Computed values

With DFT-PBEsol, we obtain for MgHf2Ni4Al (P312) a formation energy of -0.5 eV/atom.
With DFT-PBEsol, we obtain for TaV2MoO6 (R3) ((0001) in-plane biaxial strain of +1.6%) (remark: doubtful) a strain-induced change in total energy of 4.416 meV/atom and a mean in-plane normal stress in the tension-positive convention of 4.040 GPa.